Q: What does PBEsol give for LaRhGe<sub>3</sub> (I4mm, No. 107) (on the lattice of LaRhSi3)?
A: The density of states within about 0.2 eV of the Fermi energy is 0.312 states/eV per atom.

Task: estimate the PBE result for YPtGa3 (I-4m2).
Answer: density of states within about 0.2 eV of the Fermi energy 0.432 states/eV per atom

Task: estimate the GFN1-xTB (tight binding) result for NbWSe<sub>4</sub> (P-6m2, No. 187) (remark: doubtful: it relaxed to a cell whose proportions differ from the given one's by over 8%).
Answer: density of states within about 0.2 eV of the Fermi energy 0.777 states/eV per atom

Task: estimate the PBE result for Mo<sub>2</sub>Co<sub>2</sub>NiSi<sub>4</sub> (P3m1, No. 156).
Answer: density of states within about 0.2 eV of the Fermi energy 0.497 states/eV per atom

Task: estimate the r²SCAN result for NbTaN<sub>2</sub> (P-3m1, No. 164).
Answer: density of states within about 0.2 eV of the Fermi energy 0.246 states/eV per atom and mean Fermi speed 4.823 10⁵ m/s

Q: What does PBE give for BaSrSi<sub>4</sub> (I-4m2, No. 119)?
A: The density of states within about 0.2 eV of the Fermi energy is 0.294 states/eV per atom.

Q: What does LDA (VWN) give for WMo (Cmmm, No. 65) (-1% biaxial strain in the (100) plane)?
A: The density of states within about 0.2 eV of the Fermi energy is 0.541 states/eV per atom.

Task: estimate the LDA result for VNiSi (F-43m, No. 216).
Answer: density of states within about 0.2 eV of the Fermi energy 1.394 states/eV per atom, mean Fermi speed 1.461 10⁵ m/s, spin polarization near the Fermi level 69.96 % and largest single-site spin moment (m<sub>max</sub>) 0.604 μ_B

Q: What does PBE+D3(BJ) give for WNbS3Te (P3m1)?
A: The density of states within about 0.2 eV of the Fermi energy is 0.467 states/eV per atom.

Q: What does PBE give for HfZrNbN<sub>3</sub> (Imm2, No. 44) (+1.6% biaxial strain in the (001) plane)?
A: The density of states within about 0.2 eV of the Fermi energy is 0.350 states/eV per atom, the strain energy is 8.545 meV atom⁻¹ and the average of the two in-plane principal stresses (tension taken as positive) is 7.643 GPa.

Q: What does PBEsol give for PdPtSeTe (Pmm2) (on the lattice of PdPtSTe)?
A: The density of states within about 0.2 eV of the Fermi energy is 0.150 states/eV per atom and the mean Fermi speed is 3.866 10⁵ m/s.

Task: estimate the PBE result for ZrTi<sub>2</sub>Mo<sub>2</sub>N<sub>5</sub> (C2/m, No. 12) (-1% biaxial strain in the (001) plane).
Answer: density of states within about 0.2 eV of the Fermi energy 0.456 states/eV per atom, strain energy 3.964 meV atom⁻¹ and average of the two in-plane principal stresses (tension taken as positive) -6.005 GPa